Computed values

## CrGeWO$_6$ in P4$_2$nm, tetragonal
r²SCAN+U results
root mean square atomic displacement (O, ∥ c, 298 K): 0.059 Å
root mean square atomic displacement (O, ⊥ c, 298 K): 0.067 Å

## BaCu$_2$Ga in R$\bar{3}$m, rhombohedral
r²SCAN results
root mean square atomic displacement (Ba, ∥ c, 298 K): 0.120 Å
root mean square atomic displacement (Ba, ⊥ c, 298 K): 0.136 Å
root mean square atomic displacement (Cu, ∥ c, 298 K): 0.129 Å
root mean square atomic displacement (Cu, ⊥ c, 298 K): 0.094 Å
root mean square atomic displacement (Ga, ∥ c, 298 K): 0.173 Å
root mean square atomic displacement (Ga, ⊥ c, 298 K): 0.087 Å